| crystal | space group | method | Ru orbital magnetic moment (spin quantization axis along b) [μ_B] | Ru orbital moment for magnetization along [1 0 0.04] [μ_B] |
|---|---|---|---|---|
| Ba₃BiRu₂O₉ | #15 | r2SCAN + SOC | 0.016 | 0.017 |